First-principles data

Within r2SCAN+rVV10, a wurtzite-phase Al0.86Sc0.14N(0001) film with top and bottom WSi2(110) electrodes shorted together (8 cation planes thick, ordered alloy with zigzag chains of the rarer cation, tetragonal WSi2 strained to fit the film, abrupt single-domain model) (remark: not checked against measurements; the electrode is strained by up to 7.7%; an electrode reconstructed) is found to have an out-of-plane polarization in the film's middle as a share of the bulk's of 102 %. The chromium interstitial in c-BN (most stable configuration on the diffusion path) was studied in GGA-PBEsol (remark: not checked against measurements), where its lowest principal value of the elastic dipole (positive if it expands the crystal) (charge 0) equals 22.2 eV, its middle principal value of the elastic dipole (positive if it expands the crystal) (charge 0) equals 38.4 eV and its highest principal value of the elastic dipole (positive if it expands the crystal) (charge 0) equals 59.8 eV. Within CCSD(T)//ωB97X-D3(BJ), the vapor-phase conversion of Sn(CH3)4 and SiCl(CH3)3 into Sn(CH3)3Cl and Si(CH3)4 by exchange of ligands (remark: not checked against measurements) is found to have a reaction enthalpy at 298 K of -13.2 kJ/mol. Within PBEsol ΔSCF on r2SCAN+rVV10 geometries, a Cl atom (bonded to W; one of 2 alike) of intact adsorbed WCl5 on (2×2)-O/Ru(0001) (0.25 ML, hcp hollow) (adsorbed at a surface density of 0.99 × 10¹⁴ per cm²) (remark: not checked against measurements) is found to have a core-level Cl 2p3/2 binding-energy shift (relative to Cl bonded to H in gaseous HCl, after adding the adsorbate-free surface's work function) of -4.45 eV. Within HSE, tin on the zinc site in ZnTe (total magnetic moment 1 μB for q = +1 and 0 μB for q = 0) is found to have a transition level above valence band (+1/0) of 1.05 eV and a transition level below conduction band (+1/0) of 1.19 eV. SiH2I2* → SiHI2* + H* on Ni/Si-terminated NiSi(111) with 0.6 iPr-dad per nm² (1.54 nm² cell, iPr-dad: 1,4-diisopropyl-1,4-diazabutadiene) was studied in rev-vdW-DF2 (remark: a lower path, on which other bonds change too, may exist; further bonds break past the saddle), where its Si-H distance in the transition state (breaking bond) equals 2.23 Å, its magnitude of the transition state's imaginary frequency (rigid slab) equals 99 cm-1, its net Bader charge on the adsorbate in the transition state equals -0.65 e and its zero-point correction to the forward barrier equals -0.11 eV. An In atom (with a share of the trapped electrons; neighbours O at 2.20, 2.29, 2.30, 2.37 and 2.38 Å; nearest metal Ga at 2.80 Å; 2.0 Å from the defect) at an O vacancy with one H 3.3 Å away (charge -1; as H on metal; the missing O was bonded to 2 Ga and 1 Zn; the metals nearest to the vacant site are Ga at 1.6 Å, In at 2.0 Å, Ga at 2.2 Å, Zn at 3.3 Å and In at 3.7 Å) in In-Ga-Zn oxide (amorphous, 10:1:1 metal atomic ratio) was studied in HSE06 on r2SCAN geometries (remark: such values missed their lab check, which had only other elements; a learned potential made the glass; it may ionize in a larger cell; metals trap two of the electrons, and in HSE06 such forms are almost never as stable as charge +1; includes a lasting rearrangement of the glass), where its quadrupole coupling C_Q of ¹¹⁵In equals -155 MHz and its field-gradient asymmetry η equals 0.72. Ga on Al's site next to Si on Al's site in wurtzite AlN (P63mc) (in its lowest form at each charge) was studied in r²SCAN (remark: not checked against measurements), where its lowest principal value of the elastic dipole (positive if it expands the crystal) (charge +1, Fermi level at the valence band top) equals -5.9 eV, its middle principal value of the elastic dipole (positive if it expands the crystal) (charge +1, Fermi level at the valence band top) equals -5.7 eV and its highest principal value of the elastic dipole (positive if it expands the crystal) (charge +1, Fermi level at the valence band top) equals 5.1 eV. An O atom (of a hydroxyl; neighbours Ga at 1.93 Å (which has 4 O), In at 2.35 Å (6 O); H at 0.975 Å; 0.97 Å from the defect) at interstitial H (charge +1; as a hydroxyl; nearest metals Ga at 2.4 Å, In at 2.6 Å, In at 2.8 Å, Zn at 2.9 Å and Ga at 3.1 Å) in InGaZnO4 quenched into the amorphous state at 270 K ps⁻¹ (broadened by 1 eV, energy scale aligned to the experimental peak of ZnO) was studied in LAK with a full core hole on r2SCAN geometries (remark: such values missed their lab check; a learned potential made the glass), where its onset of the O K-edge absorption (where the cross-section reaches 0.25 Mb) equals 533.77 eV, its centroid of the O K-edge absorption (over 528 to 548 eV) equals 538.79 eV and its peak energy of the O K-edge absorption (the only peak) equals 535.6 eV. A pair made of carbon on the oxygen site and the hydrogen interstitial in polar orthorhombic HfO2 (Pca21) (charge 0, spin 1/2, on the O site with 3 Hf at a mean 2.10 Å, about C1 symmetry, nucleus: O with 3 Hf at 2.04 to 2.19 Å, 2.62 Å from the atom with the most spin) was studied in HSE (remark: this charge is never the stable one; the electron may be partly the host's own), where its net p spin on the atom (in its PAW sphere) equals 0.045 electrons. the aqueous oxidation of the Ge-Si bond of GeF3-SiH3 (a cluster model of SiGe) by HO2⁻ (3 further explicit waters, etchant at 1 mol/L, an alternative to the lowest path found, multistep oxidation) was studied in ωB97M-V/SMD//B3LYP-D4 (remark: this method missed its lab check; rough, as a constrained structure stands in for a saddle; ωB97M-V's barriers for Ge and SiGe are far above those from measured etch rates), where its Gibbs energy barrier at 25 °C (largest rise from the reactants or any minimum reached first) equals 158.5 kJ/mol. the gas-phase electron-impact dissociative ionization PCl2(NiPr2) + e⁻ → NiPr2⁺ (rearranged) + PCl2 + 2e⁻ was studied in B2GP-PLYP-D3(BJ)//ωB97X-D3(BJ) (remark: not checked against measurements), where its thermochemical threshold energy at 0 K equals 7.69 eV. Within GGA-PBEsol, the band of the Si-O stretch of OH bonded to Si (mixed with the motion of the slab's own bonds; the higher in wavenumber of 2 such; 2 modes per cell) at the reacting site after the step O-H* + HfCl4 → O-HfCl3* + HCl on α-cristobalite SiO2(101) with 4.9 single silanols per nm² (1.6 nm² cell) (remark: not checked against measurements; the product may have lower forms) is found to have an infrared intensity (per cell, field normal to the surface) of 4.5 km/mol. the gas-phase protolysis Ti(CH3)2Cp2 + N2H4 → Ti(NH2NH)(CH3)Cp2 + CH4 was studied in r2SCAN-D4//ωB97X-D3(BJ) (remark: the same calculation in ωB97M-V missed its lab check on transition metals' reaction enthalpies), where its reaction enthalpy at 298 K equals -118.2 kJ/mol. the reaction Al(CH3)2Cl* → Al(CH3)Cl* + CH3* on Al/Ni-terminated NiAl(110) precovered with 3.0 (EtCp) per nm² (1.64 nm² cell) was studied in optB88-vdW//rev-vdW-DF2 (remark: the same calculation in rev-vdW-DF2 missed its lab check on clean surfaces' barriers; it may split as it lands), where its activation barrier from the adsorbed reactant equals 1.60 eV. H_i near the interfaces of the ZrO2/SiO2/Si(001) stack (4.9 Å into amorphous ZrO2 from interface 2 = first SiO2/ZrO2 boundary, +1 state bonded to 1 O, -1 state bonded to 3 Zr) was studied in TASK (remark: one site in one model; shallow levels aren't counted), where its stable charge across the gap of Si equals -1 e. Within HSE, a pair made of phosphorus on the carbon site and a native carbon interstitial in 4H-SiC (P63mc) (cubic-like C lattice site (k), N↑ − N↓ = 1 at charge +2 and 0 at charge +1 (moments in μB), local-minimum but not lowest-energy structure at charge +1) (remark: the pair isn't bound at some charges; such values missed their lab check) is found to have a relaxation energy (charge +2, from the geometry of charge +1) of 0.61 eV, a Huang Rhys factor (charge +2, from the geometry of charge +1) of 13, an effective phonon energy (charge +2, along the +2/+1 configuration coordinate) of 41 meV, a relaxation energy (charge +1, from the geometry of charge +2) of 0.47 eV, a Huang Rhys factor (charge +1, from the geometry of charge +2) of 9.4 and an effective phonon energy (charge +1, along the +2/+1 configuration coordinate) of 44 meV. Within G0W0@ωB97X-D3(BJ)//ωB97X-D3(BJ), gaseous Te(SH) (name: (sulfanyl)tellurium) (remark: not checked against measurements) is found to have a binding energy of occupied level 1 (counted from the highest, with levels of like energy grouped) of 8.4 eV, a binding energy of occupied level 2 (counted from the highest, with levels of like energy grouped) of 8.7 eV, a binding energy of occupied level 3 (counted from the highest, with levels of like energy grouped) of 8.8 eV, a binding energy of occupied level 4 (counted from the highest, with levels of like energy grouped) of 10.5 eV, a binding energy of occupied level 5 (counted from the highest, with levels of like energy grouped) of 11.4 eV and a binding energy of occupied level 6 (counted from the highest, with levels of like energy grouped) of 11.7 eV. Within HISS, a pair made of silicon on the hafnium site and an oxygen-site vacancy in ordered Hf0.5Zr0.5O2 (Pc) (O site, 2 Hf + 1 Zr neighbours at a mean 2.11 Å, net moment 1 μB at charge +1 and 0 μB at charge 0, metastable form at charge +1) (remark: it has rearranged away from the named sites; one charge is never the lowest (negative U); this method missed its lab check) is found to have a transition level above valence band (+1/0) of 3.42 eV and a transition level below conduction band (+1/0) of 3.08 eV. Within HSE, a pair made of calcium on the gallium site and germanium on the gallium site in GaN (charge +1, spin 1/2, about C1 symmetry, nucleus: N with 3 Ga at 1.96 to 1.98 Å and 1 Ca at 2.25 Å, with the most spin) is found to have a net p spin on the atom (in its PAW sphere) of 0.507 electrons. a VN(001)/P4mm-BaTiO3(001)/VN(001) capacitor under short-circuit boundary conditions (film of 16 cation layers with TiO2 bottom and BaO top terminations, rocksalt VN electrodes matched to the film in-plane lattice, sharp interfaces, monodomain) was studied in PBEsol on r2SCAN+rVV10 geometries (remark: not checked against measurements; carriers spilled into the film in r2SCAN+rVV10, so barriers and fields reflect a pinned band edge, not the interface), where its difference between the polarities in the two interfaces' mean electron barrier (polarized up minus down) equals 0.14 eV. An O atom (bonded to 3 Ga at 1.85 to 1.98 Å) in amorphous Ga-Zn oxide (Ga:Zn = 1:1) (defect-free, quenched sample 5) was studied in r2SCAN with semicore states (remark: such values missed their lab check; a learned potential made the glass), where its quadrupole coupling C_Q of ¹⁷O equals 5.34 MHz. initially unpassivated rhodium (111) surface with sulfur adsorbed to an areal density of 8.0 atoms/nm² (0.75 nm² supercell) was studied in r2SCAN+rVV10 (remark: r2SCAN+rVV10's magnetism here may be an artefact; this method missed its lab check on level shifts), where its work function equals 5.02 eV and its change in work function from the unmodified surface equals -0.22 eV. Within LAK on r2SCAN geometries, an O atom (bonded to 4 In; to 3 In without the defect; 2.60 Å from the defect) at an O vacancy holding one H (charge -1; as H on metal; the missing O was bonded to 2 In and 1 Ga; nearest metals Ga at 1.6 Å, In at 1.9 Å, In at 2.4 Å, In at 3.1 Å and Ga at 3.1 Å) in amorphous indium gallium oxide with an atomic In:Ga ratio of 2:1 (remark: such values missed their lab check; a learned potential made the glass; metals trap two of the electrons, and in HSE06 such forms are almost never as stable as charge +1) is found to have a quadrupole coupling C_Q of ¹⁷O of 4.72 MHz.